DFT results

Formula & Symmetry & Case & Theory & Remark & Result \\
\hline
BeAl$_{2}$SiN$_{4}$ & Pc & - & HSE06 with spin-orbit coupling where it matters, at 300 K & - & density-of-states mass of the electrons in HSE06 0.84 mₑ \\
NaHoHf$_{2}$O$_{6}$ (sodium holmium hafnium oxide) & Imm2 & - & r2SCAN+rVV10 & 4f moments left out & net moment 0.00 μB per atom \\
Zr$_{2}$N (zirconium nitride) & P4$_{2}$/mnm & - & DFT-r2SCAN & - & elongation of the equilibrium shape 1.05; flatness of the equilibrium shape 1; share of the equilibrium shape on its main form of face 43 %; mean surface energy of the equilibrium shape 2.07 J/m²; formation energy of a 5 nm particle -1.118 eV per atom; sphericity of the equilibrium shape 0.95 \\
Ti3Co4Zn & R-3m & - & DFT-r2SCAN & - & energy of formation -0.36 eV per atom \\
intermetallic YAg$_{2}$ & I4/mmm & (001) surface plane & r2SCAN+rVV10 & - & work function 4.42 eV \\
Rb$_{3}$Au$_{3}$I$_{8}$ (rubidium gold iodide) & C2/c & - & r2SCAN+rVV10 & - & density 5.69 g/cm³; energy above competing phases 2 meV/atom; cohesive energy 2.59 eV/atom \\
Mg$_{2}$MnNb$_{2}$O$_{8}$ (magnesium manganese niobium oxide) & C2/c & (010) surface plane & r2SCAN+U & - & ionization potential 5.84 eV \\
intermetallic Ba$_{4}$MgAg$_{3}$ & Pmm2 & neutral barium-site vacancy & DFT-r2SCAN & - & change of the net moment by a vacancy 0.36 μB \\
MgCd$_{3}$Te$_{4}$ (magnesium cadmium telluride) & P-43m & cadmium-site sodium & r2SCAN+rVV10, against HSE06's band edges & - & defect's deepest level, from the nearer band edge 0.28 eV; defect's acceptor level, above the valence-band top 0.28 eV; defect's classical barrier to capture 1.86 eV; peak energy of the acceptor's emission 1.44 eV \\
Sr$_{2}$PoO & P4/nmm & - & r2SCAN+U ΔSCF, scaled to measurement & - & estimated energy of Ce³⁺'s lowest 4f-5d absorption 2.44 eV \\
CuInTe$_{2}$ (copper indium telluride) & I-42d & - & r2SCAN+rVV10 & - & net moment 0.00 μB per atom \\
Ta3GaC & Cmcm & - & revTPSS & - & calculated band gap 0.00 eV \\
Mg$_{3}$WN$_{4}$ (magnesium tungsten nitride) & Pmn2$_{1}$ & - & DFT-r2SCAN & - & depth of the self-trapped hole's level 0.60 eV; hole self-trapping energy 0.122 eV \\
Be$_{8}$Ge$_{8}$SbAs$_{3}$P$_{12}$ & C2 & - & r2SCANh & - & calculated band gap 1.35 eV \\
Nb21S8 & I4/m & - & DFT-r2SCAN & - & energy of formation -0.67 eV per atom \\
intermetallic Fe$_{4}$Pt & I4/m & (100) surface plane & DFT-r2SCAN & - & surface energy 2.23 J/m² \\